Computed values

single gas-phase pair of neutral B and Pb atoms, lowest-energy state found, μ > 0 for Pb(δ+) polarity | scalar-relativistic r2SCAN | μ at 1.1 Å separation 1.24 D | μ at 1.2 Å separation 1.41 D | μ at 1.3 Å separation 1.46 D | μ at 1.4 Å separation 1.43 D | μ at 1.5 Å separation 1.39 D | μ at 1.6 Å separation 1.37 D
gaseous CoHBr | PBE0-D3(BJ) | dipole moment 1.57 D | HOMO level -8.12 eV | calculated HOMO-LUMO energy gap 4.18 eV | ZPVE 15.9 kJ/mol | standard molar entropy at 298 K 272 J/(mol K) | harmonic wavenumber of the most intense infrared absorption 1880 1/cm
single gas-phase pair of neutral Cl and K atoms, lowest-energy state found, μ > 0 for K(δ+) polarity | scalar-relativistic r2SCAN | μ at 0.15 Å separation -0.65 D | μ at 0.2 Å separation 0.22 D | μ at 0.25 Å separation -0.62 D | μ at 0.3 Å separation 0.33 D | μ at 0.35 Å separation 5.08 D | μ at 0.4 Å separation 3.84 D
single gas-phase pair of neutral N and Os atoms, lowest-energy state found, μ > 0 for Os(δ+) polarity | scalar-relativistic r2SCAN | μ at 1.1 Å separation -0.45 D | μ at 1.2 Å separation 0.39 D | μ at 1.3 Å separation 0.09 D | μ at 1.4 Å separation 0.75 D | μ at 1.5 Å separation 1.29 D
single gas-phase pair of neutral H and Re atoms, lowest-energy state found, μ > 0 for Re(δ+) polarity | scalar-relativistic r2SCAN | μ at 1.3 Å separation 0.91 D | μ at 1.4 Å separation 0.97 D
gaseous POF, name: fluorooxophosphorus | ωB97M-V without VV10//ωB97X-D3(BJ) | dipole moment 2.11 D
single gas-phase pair of neutral K and Au atoms, lowest-energy state found, μ > 0 for Au(δ+) polarity | scalar-relativistic r2SCAN | μ at 1.3 Å separation -4.75 D | μ at 1.4 Å separation -5.30 D | μ at 1.5 Å separation -5.65 D | μ at 1.6 Å separation -5.87 D | μ at 1.8 Å separation -6.18 D | μ at 2 Å separation -6.54 D
gaseous Nb(NtBu)Br3, name: tribromo(tert-butylimido)niobium | ωB97M-V without VV10//ωB97X-D3(BJ) | dipole moment 3.05 D
single gas-phase pair of neutral Al and Pb atoms, lowest-energy state found, μ > 0 for Pb(δ+) polarity | scalar-relativistic r2SCAN | μ at 0.6 Å separation -0.17 D | μ at 0.7 Å separation 0.94 D | μ at 0.8 Å separation 2.02 D | μ at 0.9 Å separation 0.10 D | μ at 1 Å separation -0.03 D | μ at 1.1 Å separation 0.02 D
gaseous [In(NHtBu)3]2 | PBE0-D3(BJ) | dipole moment 0.21 D | HOMO level -5.69 eV | calculated HOMO-LUMO energy gap 5.19 eV | ZPVE 2176.4 kJ/mol | standard molar entropy at 298 K 1065 J/(mol K) | harmonic wavenumber of the most intense infrared absorption 3112 1/cm
gaseous InH2(SiMe3) | PBE0-D3(BJ) | dipole moment 1.62 D | HOMO level -6.63 eV | calculated HOMO-LUMO energy gap 4.76 eV | ZPVE 321.1 kJ/mol | standard molar entropy at 298 K 431 J/(mol K) | harmonic wavenumber of the most intense infrared absorption 1754 1/cm
gaseous Co(NH2NH)Cp | ωB97X-D3(BJ) | dipole moment 3.24 D
gaseous In(CH2SiMe3)Cl2, name: dichloro(trimethylsilylmethyl)indium | ωB97M-V without VV10//ωB97X-D3(BJ) | dipole moment 4.34 D
gaseous ZrO2, name: zirconium dioxide | ωB97M-V without VV10//ωB97X-D3(BJ) | dipole moment 8.12 D
an isolated pair of neutral Ga and Zr atoms, lowest electronic state found, positive if the Zr end is positive | scalar-relativistic r2SCAN | μ at 0.3 Å separation -0.25 D | μ at 0.35 Å separation 0.21 D | μ at 0.4 Å separation 3.30 D | μ at 0.45 Å separation 3.79 D | μ at 0.5 Å separation 3.15 D | μ at 0.6 Å separation 3.57 D
gaseous GeH2Ph, name: dihydrido(phenyl)germanium | ωB97M-V without VV10//ωB97X-D3(BJ) | dipole moment 0.92 D